Calculated properties

- SiO$_{2}$ on the (110) surface of Si$_{0.75}$Ge$_{0.25}$ constrained in plane to the silicon lattice, O atom (bonded to 2 Si at 1.62 to 1.66 Å with an angle of 142°; 3.3 Å from the defect's centre; 0.9 Å into the amorphous SiO2 from the interface) at a Si dangling bond (backed by three Si, a centre of the Pb family) (charge 0; spin moment 1 μB; 0.8 Å into the Si0.75Ge0.25 from the interface) in a stack: PBEsol ΔSCF on HSE06 geometries (remark: atoms' shifts narrowly missed their lab check; one small model of the interface; the mean of any spin-split line) O 1s core-level shift (CLS) referenced to the same atom in the defect-free cell -0.02 eV
- alpha-Al$_{2}$O$_{3}$ in #167, substitutional carbon on the aluminum site neighboring substitutional germanium on the aluminum site, charge 0, C3 symmetry, local vibrational mode: the only one: DFT-r2SCAN (remark: its lab check passed, but had no case like this) ω$_{harm}$ 978 cm⁻¹, harmonic LVM frequency (defect carbon as ¹³C instead of ¹²C) 949 cm⁻¹
- vacancy-compensated La-doped Hf$_{0.75}$Zr$_{0.25}$O$_{2}$ in the antipolar Pbca structure, 6.25% La on cation sites, 1.56% V_O on O sites, stress-free, one quasi-random Hf23Zr7La2O63 cell: DFT (LDA) (remark: not checked against measurements) energy referenced to the polar Pca21 structure -10.2 meV per formula unit
- non-crystalline InGaZnO$_{4}$, reaction In-O + H2S → In-SH + H-O of one molecule with one In-O bond, at one 2.19 Å bond picked as typical, with the attacked In bonded to 6 O, and the leaving O to 4 In at angles of 108°, 112° and 139° to the bond: r²SCAN+rVV10 (remark: not checked against measurements; a learned potential made the glass; other bonds change too; the search is unsure in glasses with a metal) pre-reaction complex (PRC) formation energy from the free gas molecule and the empty glass host 2.30 eV
- non-crystalline TiO$_{2}$, one triplet O2 molecule, at one cell's bottleneck, in a ring of 4 Ti and 4 O atoms, centred 1.95 Å from the nearest atom of the undisturbed glass, closest contact O to Ti 2.26 Å: transition-state theory on r²SCAN+rVV10 (remark: not checked against measurements; a learned potential made the glass; bonds of the glass change; the search can miss sites where the gas takes an electron or reacts; the gas is partly an ion, which semilocal DFT favours; a lower path may be missing; uncertain by an order of magnitude or more; a real film may be far more permeable) log₁₀ gas permeability in mol·m/(m²·s·Pa), that cell, dilute limit, 25 °C -69.8, log₁₀ gas permeability in mol·m/(m²·s·Pa), that cell, dilute limit, 200 °C -49.8, log₁₀ gas permeability in mol·m/(m²·s·Pa), that cell, dilute limit, 400 °C -39.6
- aqueous Zn–Se oxidation reaction between Br$_{2}$ and the Zn(OH)(H$_{2}$O)$_{2}$–SeH molecular cluster model of ZnSe, 3 further explicit waters, etchant at 1 mol/L, multistep oxidation: ωB97M-V/C-PCM//B3LYP-D4 (remark: this method missed its lab check; includes the metal's uptake of water; the metal may hold too few waters) relative Gibbs energy of the pre-reactive complex (25 °C, separated reactants as zero) -7.4 kJ mol⁻¹, relative Gibbs energy of TS1 (Se-Br formation, 25 °C, separated reactants taken as zero) -4.3 kJ mol⁻¹, Gibbs free energy of the intermediate (bond intact, no new ligand other than water on the metal) relative to the separated reactants at 25 °C -54.9 kJ mol⁻¹, G(product complex) − G(separated reactants) at 25 °C -130.7 kJ mol⁻¹
- amorphous Ga-Zn oxide (Ga:Zn = 5:1), O atom (bonded to 2 Ga and 1 Zn; to 3 Ga and 1 Zn without the defect; 2.73 Å from the defect) at interstitial H (charge -1; as H on metal; nearest metals Ga at 1.6 Å, Ga at 1.6 Å, Ga at 2.9 Å, Ga at 3.0 Å and Ga at 3.3 Å): DFT-r2SCAN (remark: such values missed their lab check; a learned potential made the glass; usually not the lowest form at this charge) ¹⁷O quadrupole coupling constant (C_Q) 3.54 MHz, EFG asymmetry parameter η 0.79
- initially bare Ag(111), after adsorbing 10.4 N per nm², reaction NH3(g) → N(surface) + 3/2 H2(g), 0.86 nm² cell: r²SCAN+rVV10 (remark: this method missed its lab check; a rebuilt layer, which a real surface needn't reach) average reaction energy from zero to this coverage 3.48 eV
- otherwise clean InP(111)A-2×2, reaction H2(g) + Cl* → H* + HCl(g) (exchange with a surface group; the molecule's H atom bonds to the surface group's Cl atom, and the rest of the molecule stays on the surface) at a surface In atom, a neighbouring P bears H, 1.80 nm² cell: RPBE//r²SCAN+rVV10 (remark: not checked against measurements; that state lies past the path's highest saddle) adsorption energy of the reactant before it reacts (negative values mean binding) 0.02 eV
- Nb substituting for Hf at the 180° domain wall on (100) in ferroelectric orthorhombic (Pca2_1) HfO$_{2}$, with the tetragonal pattern reversed and the polar layers in register, charge +1, defect at (0, 0, 0) of the non-polar parent's cell, one defect per 51 Å² of wall: HSE06 on r²SCAN+rVV10 geometries (remark: not checked against measurements; uncorrected for its images' field, which can attract the wall) binding energy of the defect to the domain wall, positive for attraction 0.098 eV, defect energy offset between the two domains, magnitude 0.002 eV
- GaP in #216, P recoil, bonded to 4 Ga, 144-atom cell at 0 K, kicked about 3° off [-1-1-1], 3° from pointing at a bonded neighbour, on a line that passes 0.1 Å from the Ga atom 2.4 Å ahead, one trajectory after a recoil of 14.3 eV: r²SCAN molecular dynamics (remark: the pseudopotentials are a few % off in the closest collision) E$_{kin}$ of the PKA at 3.6 fs 13.26 eV, E$_{kin}$ of the PKA at 6.12 fs 10.65 eV, E$_{kin}$ of the PKA at 9.06 fs 5.35 eV, E$_{kin}$ of the PKA at 12.87 fs 0.20 eV, E$_{kin}$ of the PKA at 16.93 fs 1.57 eV, E$_{kin}$ of the PKA at 26.25 fs 4.33 eV
- β-Ga$_{2}$O$_{3}$ in #12, substitutional hafnium on the gallium site neighboring substitutional lithium on the gallium site, charge 0, spin 1/2, on the Ga site with 6 O at a mean 2.00 Å and the Ga site with 6 O at a mean 2.00 Å, about C1 symmetry, nucleus: O with 2 Ga at 1.90 to 2.06 Å and 1 Li at 2.13 Å, with the most spin: PBEsol on HSE06 geometries ¹⁷O isotropic hyperfine coupling constant -22.8 MHz, axial component of the ¹⁷O hyperfine tensor, (A∥ − A$_{iso}$)/2 -85.9 MHz, ¹⁷O quadrupolar coupling constant C$_{Q}$ -7.60 MHz, net unpaired spin inside the atomic Voronoi polyhedron 0.590 electrons
- H_i near the a-La$_{2}$O$_{3}$/a-HfO$_{2}$ interface, 5.3 Å into the amorphous La2O3 from interface 2, bonded to 1 La + 1 O at charge +1, bonded to 3 La at charge -1: DFT-HSE06 (remark: one site in one model; a metastable level; includes a wider rearrangement of the stack; the H stays a proton, with its electrons on the stack's own atoms; this method missed its lab check; includes rebonding) vertical charge transition level above the VBM of amorphous La$_{2}$O$_{3}$ (charge 0 → +1) 2.51 eV, energy gained by relaxing the defect in charge state +1 from the geometry of charge state 0 1.46 eV, configuration coordinate displacement ΔQ for the +1/0 transition 23.1 amu^½ Å
- amorphous Ga-Zn mixed oxide with a molar Ga-to-Zn ratio of 1:1, O atom (bonded to 2 Ga and 1 Zn; 3.15 Å from the defect) at interstitial H (charge -1; as a hydroxyl; nearest metals Ga at 2.5 Å, Zn at 2.6 Å, Zn at 2.8 Å, Zn at 2.8 Å and Ga at 3.1 Å): HSE06 on r²SCAN geometries (remark: such values missed their lab check; a learned potential made the glass; metals trap two of the electrons; includes a lasting rearrangement of the glass) ¹⁷O quadrupole coupling constant (C_Q) 5.86 MHz
- InGaZnO4 (R3m) with F on 1% of the O sites (4.9×10²⁰ cm⁻³), crystal with Ga and Zn in separate layers, periodic array of neutral dopants, site beside 1 Ga and 3 Zn, at the undoped r2SCAN lattice, site symmetry 3m: DFT-r2SCAN (remark: not checked against measurements; another form is close in energy, and other methods may prefer it) average first-shell distance around fluorine 2.188 Å, minimum nearest-neighbour distance of F 2.121 Å, longest first-neighbour distance around the fluorine atom 2.387 Å, off-centre displacement of fluorine 0.21 Å, average first-shell distance around the replaced atom in the undoped lattice 1.988 Å, average relative change in lattice parameter for an unconstrained cell 0.112 %
- Cl-covered diamond(100) at 11.9 Cl atoms/nm², starting from the clean (2×1) symmetric-dimer surface, reaction Cl(g) → Cl(surface), 1.01 nm² cell: RPBE//r²SCAN+rVV10 (remark: r2SCAN+rVV10 missed its lab check on metals; r2SCAN+rVV10's magnetism here may be an artefact) average reaction energy from zero to this coverage -2.00 eV
- gas-phase abstraction Cu(P(CH3)3)(acac) + CH3 → Cu(P(CH2)(CH3)2)(acac) + CH4, acac: acetylacetonate: PBE0-D3(BJ)//ωB97X-D3(BJ) (remark: the same calculation in ωB97M-V missed its lab check on activation energies) doublet TS enthalpy relative to isolated reactants (T = 298 K) 30.0 kJ mol⁻¹
- amorphous In-Zn oxide (In:Zn = 2:1), O atom (bonded to 2 In and 2 Zn; 2.06 Å from the defect) at interstitial H (charge -1; as a hydroxyl; nearest metals In at 2.4 Å, In at 2.6 Å, Zn at 2.7 Å, Zn at 2.7 Å and In at 2.8 Å): DFT-r2SCAN (remark: such values missed their lab check; a learned potential made the glass; it may ionize in a larger cell; metals trap two of the electrons, and in HSE06 such forms are almost never as stable as charge +1) ¹⁷O quadrupole coupling constant (C_Q) 2.55 MHz, EFG asymmetry parameter η 0.04
- fluorine-passivated wurtzite ZnO(10$\bar{1}$0) with 11.9 fluorine atoms per nm², ligand transfer F* + SiHCl3 → Cl* + SiHFCl2, which hands Cl to a top Zn atom (originally bonded to 4 F and 1 O), 1.34 nm² cell: rev-vdW-DF2//r²SCAN+rVV10 (remark: not checked against measurements; the by-product is still bonded; the surface is metastable, as it has a lower form) reaction energy before product desorption, relative to the separated reactants 0.21 eV
- amorphous phase of In-Ga-Zn-O with 2:1:1 cation stoichiometry, O atom (neighbours Ga at 1.83 Å (which has 4 O), Ga at 1.95 Å (5 O), In at 2.16 Å (6 O)), defect-free, quenched sample 8, 1 eV broadening, energy scale calibrated to ZnO's measured peak: r²SCAN with half a core hole (remark: not checked against measurements; a learned potential made the glass) peak absorption cross section at the oxygen K edge (1st peak out of 2) 0.88 Mb, σ$_{peak}$ (O K-edge, 2nd of 2 peaks) 1.09 Mb
- diamond cubic Si, aluminum at a substitutional site neighboring tin at a substitutional site, net spin 1 μB at charge 0 and 0 μB at charge -1: DFT-HSE06 (remark: the pair isn't bound at some charges) (0/−) charge transition level above the VBM 0.20 eV, (0/−) charge transition level below the CBM 0.94 eV
- an extra Mo atom in hydrogenated amorphous silicon carbonitride (SiCN:H) with 21% H, charge 0, mean over cells' lowest sites: PBEsol on r²SCAN geometries (remark: not checked against measurements; the glass is a bond-switching model; the guest binds to a flaw of the glass in some cells; the glass settled further in some cells) solution energy with respect to elemental bulk Mo 0.83 eV, solution energy relative to a free Mo atom -6.28 eV
- amorphous phase of In-Ga-Zn-O with 1:2:1 cation stoichiometry, In atom (bonded to 6 O; 3.84 Å from the defect) at an O vacancy with one H 3.9 Å away (charge -1; as H on metal; the missing O was bonded to 1 In, 2 Ga and 1 Zn; the metals nearest to the vacant site are Ga at 1.8 Å, In at 2.0 Å, In at 2.2 Å, Zn at 2.5 Å and In at 3.2 Å): DFT-r2SCAN (remark: such values missed their lab check, which had only other elements; a learned potential made the glass; the structure isn't a minimum in HSE06; metals trap two of the electrons, and in HSE06 such forms are almost never as stable as charge +1) ¹¹⁵In nuclear quadrupole coupling constant (C_Q) 126 MHz, EFG asymmetry parameter η 0.49
- amorphous In$_{2}$O$_{3}$ (a-In$_{2}$O$_{3}$), O atom (of a hydroxyl; neighbours In at 2.14 Å (which has 5 O), In at 2.27 Å (6 O), In at 2.42 Å (6 O); H at 1.015 Å; 1.02 Å from the defect) at interstitial H (charge +1; as a hydroxyl; nearest metals In at 2.5 Å, In at 2.6 Å, In at 2.7 Å, In at 2.8 Å and In at 2.9 Å): r²SCAN with half a core hole (remark: such values missed their lab check; a learned potential made the glass) shift in the O K-edge absorption threshold with respect to the same atom without the defect 1.81 eV, E$_{centroid}$(with defect) − E$_{centroid}$(without defect) for the same atom's O K-edge absorption 1.68 eV